Calculated properties

PBEsol predicts that ZrTiO4 (space group Pmn21) has a lattice parameter a of 3.889 Å, a lattice constant b of 6.233 Å, a c-axis lattice parameter of 9.272 Å, a ρ of 3.001 g/cm3, a mean NN distance of 1.882 Å and a minimum interatomic distance of 1.789 Å. In experiments on ZrTiO4 (orthorhombic, Pbcn), the density is 5.15 g/cm³ (theoretical density from unit cell). PW91 predicts that a freestanding sheet of GeBi2Te4 (space group R3m) (1-layer slab) (remark: doubtful) has an electron affinity χ of 4.98 eV. PBEsol gives the (001) facet of sodium lithium nickel oxide (Na2LiNi3O6) (space group P-1) (6.2 Å thick film) an ionization potential (IP) of 3.44 eV. LDA predicts that tungsten molybdenum rhenium sulfide (WMo2ReS8) (space group Pm) (remark: doubtful) has a density of states N(E) averaged over approximately E_F ± 0.4 eV of 0.329 states/eV per atom. PBE predicts that a neutral Ni interstitial (Ni_i) in cobalt nickel silicide (CoNi2Si6) (space group Immm) (36-atom supercell, referenced to the pure elements) (remark: doubtful: it includes the strain energy of another functional's geometry) has a formation energy of 0.97 eV. WC predicts that the (110) facet of barium germanide (BaGe5) (space group Imma) (8.4 Å thick film) has a work function of 3.89 eV. PBE predicts that the (100) surface of ZrCuInBi (space group P4/nmm) (4.2 Å film) has a work function of 4.36 eV. r²SCAN gives intermetallic TiAl3 (space group C2/m) a density of states N(E) averaged over approximately E_F ± 0.4 eV of 0.546 states/eV per atom. PBEsol predicts that Ga-site Zn (Zn_Ga) (site 2 of 2) in yttrium scandium gallium nitride (YScGa4N6) (space group Cm) (dopant: Zn, 25%) has a lattice parameter a of 5.805 Å, a lattice constant b of 10.16 Å, a c-axis lattice parameter of 5.195 Å, an avg. dopant–NN distance (4 neighbors) of 1.997 Å and a change in average atomic volume of 0.734 %. MACE-MPA-0 (machine-learned potential) gives Ti2FeS2Se2 (space group C2/m) a minimum optical phonon frequency ω_min at the Γ point (imaginary modes negative) of 106.7 cm^-1. LDA gives Ag2As2S3TeSe2 (space group Cm) an enthalpy of formation of 0.00 eV/atom. PBE gives BeGePAs (space group R3m) a density of states N(E) averaged over approximately E_F ± 0.2 eV of 0.082 states/eV per atom. r²SCAN+D4+SOC predicts that the (010) surface of Ba2SrSi6 (space group C2/m) (8.0 Å film) (remark: doubtful: it includes the strain energy of another functional's geometry) has a γ_surf of 0.58 J/m^2. LDA predicts that scandium gallium nitride (Sc3GaN4) (space group Pm-3m) (remark: doubtful: it includes the strain energy of another functional's geometry) has a mixing enthalpy with respect to Fm-3m ScN and Fm-3m GaN of 65.41 meV atom⁻¹. r²SCAN+rVV10 predicts that a freestanding sheet of 4H-PbI2 (2L) has an energy of cleavage of 0.18 J/m^2. PET-OMat-S (machine-learned potential) predicts that neutral antisite Mo on the Cr sublattice (Mo_Cr) in MoCrCN (space group Pmm2) (32-atom supercell, referenced to the pure elements) has a formation energy of 0.01 eV. PBEsol predicts that Al substituting for Ga in zinc-blende GaAs (space group F-43m) (1 in 16) has a lattice parameter a of 5.690 Å, an avg. dopant–NN distance (4 neighbors) of 2.459 Å and a change in average atomic volume of 0.008 %. PBEsol gives a neutral Cu-on-Sb antisite in SrCuSb (space group P63/mmc) (24-atom cell, from the pure elements) a formation energy of 3.05 eV. r²SCAN+D3(BJ) gives Na3SbS4 (space group I-43m) (remark: doubtful: it includes the strain energy of another functional's geometry) an enthalpy of formation of -1.02 eV/atom. MACE-MPA-0 (machine-learned potential) gives a freestanding sheet of Ga5Al3Te2Se2S4 an enthalpy of formation of -0.62 eV/atom. PBEsol predicts that a neutral P vacancy (site 3 of 3) in Nb4AsP3 (space group Pmm2) (32-atom cell, from the pure elements) has a formation energy of 4.49 eV. r²SCAN+rVV10 gives a neutral S-on-Pt antisite (next to 2 S and 4 Se) in TiPt3SSe7 (space group Pm) (24-atom cell) (remark: doubtful: the average over energy may be far from the value at the Fermi level itself, and can even change the other way) a density of states N(E) averaged over approximately E_F ± 0.4 eV of 0.203 states/eV per atom. PBEsol gives Mg3Cd4Hg2Zn3S12 (space group P31m) a reciprocal of the direction-averaged inverse hole effective mass of 0.391 m0 and a mixing enthalpy with respect to P3m1 MgCd2ZnS4 and P3m1 MgHg2ZnS4 of 0.091 meV atom⁻¹. PBEsol gives Ga-site Zn (Zn_Ga) (site 2 of 5) in gallium aluminum arsenide (Ga5Al2As7) (space group Cm) (1 of 15 replaced) (remark: doubtful) a substitution energy E_sub of 0.72 eV.